Simulation summary

* lithium tetrahydroberyllate (Li₂BeH₄) (space group P2₁/c), p-type transport: r2SCAN + spin-orbit coupling Seebeck coefficient (1e+18 cm⁻³ doping, 300 K) 635 μV/K, Seebeck coefficient (1e+19 cm⁻³ doping, 300 K) 438 μV/K, Seebeck coefficient (1e+20 cm⁻³ doping, 300 K) 258 μV/K, Seebeck coefficient (1e+21 cm⁻³ doping, 300 K) 117 μV/K
* BaAl₂P₂ (space group P2₁/c), electron carriers: HSE06 + spin-orbit coupling Seebeck coefficient (1e+18 cm⁻³ doping, 300 K) -541 μV/K, Seebeck coefficient (1e+19 cm⁻³ doping, 300 K) -346 μV/K, Seebeck coefficient (1e+20 cm⁻³ doping, 300 K) -169 μV/K, Seebeck coefficient (1e+21 cm⁻³ doping, 300 K) -61 μV/K
* SrZn(SeO₄)₂ (space group R3̄), p-type transport: HSE06 + spin-orbit coupling (remark: The holes are so heavy that they may hop rather than move in bands, which the calculation assumes) Seebeck coefficient (1e+18 cm⁻³ doping, 300 K) 816 μV/K, Seebeck coefficient (1e+19 cm⁻³ doping, 300 K) 618 μV/K, Seebeck coefficient (1e+20 cm⁻³ doping, 300 K) 420 μV/K, Seebeck coefficient (1e+21 cm⁻³ doping, 300 K) 224 μV/K
* RbInTe₂ (space group I4/mcm), electron carriers: HSE06 + spin-orbit coupling Seebeck coefficient (1e+18 cm⁻³ doping, 300 K) -346 μV/K, Seebeck coefficient (1e+19 cm⁻³ doping, 300 K) -166 μV/K, Seebeck coefficient (1e+20 cm⁻³ doping, 300 K) -81 μV/K, Seebeck coefficient (1e+21 cm⁻³ doping, 300 K) -42 μV/K
* potassium hexafluoroaurate (KAuF₆) (space group R3̄m), p-type transport: r2SCAN + spin-orbit coupling (remark: The holes are so heavy that they may hop rather than move in bands, which the calculation assumes) Seebeck coefficient (1e+18 cm⁻³ doping, 300 K) 825 μV/K, Seebeck coefficient (1e+19 cm⁻³ doping, 300 K) 627 μV/K, Seebeck coefficient (1e+20 cm⁻³ doping, 300 K) 428 μV/K, Seebeck coefficient (1e+21 cm⁻³ doping, 300 K) 227 μV/K
* vanadium oxytrifluoride (VOF₃) (space group P2₁/c), p-type transport: r2SCAN + spin-orbit coupling (remark: The holes are so heavy that they may hop rather than move in bands, which the calculation assumes) Seebeck coefficient (1e+18 cm⁻³ doping, 300 K) 811 μV/K, Seebeck coefficient (1e+19 cm⁻³ doping, 300 K) 613 μV/K, Seebeck coefficient (1e+20 cm⁻³ doping, 300 K) 415 μV/K, Seebeck coefficient (1e+21 cm⁻³ doping, 300 K) 216 μV/K
* scandium aluminate (ScAlO₃) (space group P2₁/m), electron carriers: r2SCAN + spin-orbit coupling Seebeck coefficient (1e+18 cm⁻³ doping, 300 K) -664 μV/K, Seebeck coefficient (1e+19 cm⁻³ doping, 300 K) -466 μV/K, Seebeck coefficient (1e+20 cm⁻³ doping, 300 K) -271 μV/K, Seebeck coefficient (1e+21 cm⁻³ doping, 300 K) -102 μV/K
* Cu2Nb8O21 (space group C2/m), holes: r2SCAN + spin-orbit coupling (remark: The undoped crystal's own electrons and holes change the coefficient by 10 μV/K or more up to 10¹⁸ per cm³ at 600 K and up to 10¹⁹ at 900 K, and the second set's often at heavier doping and lower temperature too. Those values, of which some even have their sign reversed, hang on the gap, and on giving electrons and holes the same relaxation time. r2SCAN usually makes a gap too narrow. HSE06 gives these bands a gap of 2.09 eV; The holes are so heavy that they may hop rather than move in bands, which the calculation assumes) Seebeck coefficient (1e+18 cm⁻³ doping, 300 K) 768 μV/K, Seebeck coefficient (1e+19 cm⁻³ doping, 300 K) 570 μV/K, Seebeck coefficient (1e+20 cm⁻³ doping, 300 K) 371 μV/K, Seebeck coefficient (1e+21 cm⁻³ doping, 300 K) 172 μV/K